DFT results

Compound & Space group & System & measured & Functional & Result \\
\hline
MnKF$_{4}$ & R$\bar{3}$ & transition: Curie & - & r2SCAN fit to orders, Monte Carlo & Curie temperature from exchange parameters fitted to energies of magnetic configurations 96 K \\
CrSr$_{2}$Cl$_{6}$ & C2/m & - & - & r2SCAN+rVV10 & volume 26.5 Å^3/atom \\
MnCo4P & P3m1 & - & - & r2SCAN & magnetic moment per atom 1.64 μ_B/atom \\
Rh2O3(II)-type Fe$_{2}$O$_{3}$ & - & - & Fe2O3 (trigonal, R-3c): formation enthalpy -1.71 eV/atom & HSE06 & enthalpy of formation -1.69 eV/atom \\